DD-PBE0 on HSE06 geometries predicts that Tc on Zn's site in wurtzite ZnO in P63mc (charge +3, spin 1, about C3v symmetry, nucleus: Tc with 5 O at 1.83 to 2.11 Å, part of the defect and with the most spin) (remark: transition-metal guests' couplings missed their lab check; the orbital term is left out, and may be large) has an isotropic ⁹⁹Tc hyperfine coupling a of -333 MHz and a ⁹⁹Tc dipolar hyperfine constant b (A∥ = a + 2b) of 63.4 MHz.
HSE gives Tc_Al in alpha-alumina (charge -1, spin 1/2, about C3 symmetry, nucleus: Tc with 6 O at 2.07 to 2.10 Å, part of the defect and with the most spin) (remark: transition-metal guests' couplings missed their lab check; the orbital term is left out, and may be large) an isotropic ⁹⁹Tc hyperfine coupling a of -334 MHz and a ⁹⁹Tc dipolar hyperfine constant b (A∥ = a + 2b) of 113 MHz.